We ran r2SCAN ΔSCF on Cd at the In position (Cd_In) in bixbyite In2O3 (charge -1, on the In site with 6 O at 2.13 to 2.23 Å, atom: O with 3 In at 2.11 to 2.17 Å and 1 Cd at 2.35 Å, 2.3 Å from the defect) (remark: such values missed their lab check) and found that its O 1s binding energy shift with respect to the pristine bulk is -0.66 eV, its initial-state term of ΔEB(O 1s) (defective minus perfect crystal) is -0.64 eV and its final-state term of the O 1s CLS (referenced to the defect-free bulk) is -0.02 eV.
When an O atom (bonded to 2 Al at 1.69 to 1.72 Å with an angle of 122°; 3.7 Å into the amorphous Al2O3 from the interface) in a stack of Al2O3 on arsenic-terminated (001) GaAs is calculated with PBEsol ΔSCF on HSE06 geometries (remark: atoms' shifts narrowly missed their lab check; one small model of the interface), the core-level shift (CLS) of O 1s from its mean binding energy at interior sites of the amorphous Al2O3 is -1.70 eV, the O 1s binding energy shift without final-state screening, measured from the average line inside the amorphous Al2O3 is -1.58 eV and the screening contribution to the O 1s binding energy shift relative to the average in the amorphous Al2O3 interior is -0.12 eV.
When an O atom (neighbours Zn at 1.91 Å (which has 4 O), Zn at 2.00 Å (4 O), In at 2.11 Å (6 O); 2.09 Å from the defect) at an O vacancy holding one H (charge +1; as H on metal; the missing O was bonded to 1 In and 3 Zn; nearest metals Zn at 1.7 Å, In at 2.2 Å, Zn at 2.4 Å, Zn at 2.5 Å and In at 3.3 Å) in amorphous In-Zn-O with In:Zn = 1:1 is calculated with HSE06 ΔSCF on r2SCAN geometries (remark: not checked against measurements; a learned potential made the glass; without the cell's charged background, about 0.2 eV higher per unit of positive charge), the O 1s binding energy relative to the average for oxygen in the defect-free film is -0.46 eV.
When an O atom (bonded to 1 Zn at 1.92 Å and 2 In at 2.06 to 2.10 Å; 3.2 Å from the defect's centre; 4.6 Å into the amorphous InGaZnO4 from the interface) at an O vacancy (charge 0; 5.2 Å into the amorphous InGaZnO4 from the interface) in a stack of amorphous HfO2 on amorphous InGaZnO4 is calculated with HSE06 ΔSCF (remark: atoms' shifts narrowly missed their lab check; one small model of the interface), the O 1s core-level shift (CLS) referenced to the same atom in the defect-free cell is -0.32 eV.
When an O atom (bonded to 2 W at 2.08 to 2.29 Å and 2 Hf at 2.08 to 2.32 Å; 1.7 Å into the monoclinic HfO2(010) from the electrode's outer plane) in a stack of monoclinic HfO2(010) between W(110) electrodes is calculated with PBEsol ΔSCF on r2SCAN geometries (remark: atoms' shifts narrowly missed their lab check; one small model of the interface; the shift's zero is unsure by a few tenths of an eV), the O 1s core-level shift with respect to the mean binding energy 3–5.5 Å from the metal in m-HfO2(010) is -0.23 eV, the ΔE_init(O 1s) relative to the mean binding energy 3–5.5 Å from the metal in monoclinic HfO2(010) is 0.40 eV and the final-state contribution to the O 1s core-level shift relative to the mean line 3 to 5.5 Å from the metal in monoclinic HfO2(010) is -0.63 eV.
When an O atom (in C2H7OSi; bonded to H and Si; accepting an H bond from O, donating an H bond to O) of the adsorbed product of the step O-SiMe2(NMe2)* + H2O → O-SiMe2(OH)* + HNMe2 (earlier: SiMe2(NMe2)2 binds at O-H and loses NMe2 as HNMe2) on α-cristobalite SiO2(101) slab with single (Q3) silanols at a coverage of 4.9 nm⁻² (at a coverage of 0.61/nm²) is calculated with r2SCAN ΔSCF on r2SCAN+rVV10 geometries (remark: not checked against measurements; the product may have lower forms), the O 1s CLS relative to O coordinated to 2 H in an isolated H2O molecule is -1.84 eV, the initial-state contribution to the O 1s core-level shift relative to O bonded to 2 H in gas-phase H2O is 0.33 eV and the final-state component ΔE_final of the O 1s shift from O bonded to 2 H in H2O gas is -2.17 eV.
We ran r2SCAN ΔSCF on a defect pair of O at the C position and an interstitial O atom (O_C–O_i) in 4H-SiC (4H polytype, charge +2, on the C site with 4 Si at 1.88 to 1.90 Å, atom: O with 1 C at 1.46 Å and 1 Si at 1.60 Å, part of the defect) (remark: such values missed their lab check) and found that its ΔEB(O 1s) relative to O_C (q = +2) is -0.85 eV, its initial-state contribution to the O 1s core-level shift relative to substitutional O on the C site in charge state +2 is -1.55 eV and its final-state screening term in ΔEB(O 1s) relative to O_C(q = +2) is 0.70 eV.
When an O atom (neighbours Zn at 1.99 Å (which has 5 O), In at 2.01 Å (4 O), In at 2.07 Å (5 O); 2.66 Å from the defect) at an O vacancy holding one H (charge +1; as H on metal; the missing O was bonded to 2 In and 1 Ga; nearest metals Ga at 1.6 Å, In at 2.1 Å, In at 2.9 Å, In at 3.1 Å and Ga at 3.2 Å) in amorphous In-Ga-Zn-O (In:Ga:Zn = 4:2:3) is calculated with HSE06 ΔSCF on r2SCAN geometries (remark: not checked against measurements; a learned potential made the glass; without the cell's charged background, about 0.2 eV higher per unit of positive charge), the O 1s binding energy relative to the average for oxygen in the defect-free film is -0.35 eV.
When an O atom (neighbours In at 2.18 Å (which has 6 O), In at 2.21 Å (6 O), In at 2.28 Å (7 O), In at 2.30 Å (6 O)) in amorphous In-Ga-O with In:Ga = 1:1 (quenched sample no. 4, free of defects) is calculated with r2SCAN ΔSCF (remark: not checked against measurements; a learned potential made the glass), the O 1s binding energy relative to the average for oxygen in the defect-free film is -0.16 eV.
When an O atom (neighbours Ga at 1.85 Å (which has 4 O), Zn at 1.99 Å (5 O), In at 2.19 Å (6 O)) in amorphous In-Ga-Zn oxide (In:Ga:Zn = 2:1:2) (defect-free, quenched sample 3) is calculated with r2SCAN ΔSCF (remark: not checked against measurements; a learned potential made the glass), the O 1s binding energy relative to the average for oxygen in the defect-free film is -0.55 eV.
When a defect pair of Mg at the Zn position and Sn at the In position (Mg_Zn–Sn_In) in monoclinic InGaZnO4 (P2/m, #10) (Ga and Zn ordered in rows, charge +1, on the In site with 6 O at 2.17 to 2.23 Å, atom: O with 1 Mg at 2.03 Å, 1 Sn at 2.08 Å and 2 In at 2.21 to 2.22 Å, 2.0 Å from the defect) is calculated with HSE06 ΔSCF on r2SCAN geometries (remark: such values missed their lab check), the O 1s core-level shift relative to the same site in the perfect crystal is 0.63 eV and the O 1s BE shift referenced to the mean over O sites in the pristine host is 0.40 eV.
We ran PBEsol ΔSCF on HSE06 geometries on an O atom (bonded to 3 Al at 1.78 to 1.91 Å; 5.5 Å into the amorphous Al2O3 from the interface) in a stack of amorphous Al2O3 capped with amorphous HfO2 (remark: atoms' shifts narrowly missed their lab check; one small model of the interface; the band offset between the layers probably has the wrong sign) and found that its core-level shift (CLS) of O 1s from its mean binding energy at interior sites of the amorphous HfO2 is 0.85 eV, its O 1s binding energy shift without final-state screening, measured from the average line inside the amorphous HfO2 is -0.13 eV and its screening contribution to the O 1s binding energy shift relative to the average in the amorphous HfO2 interior is 0.98 eV.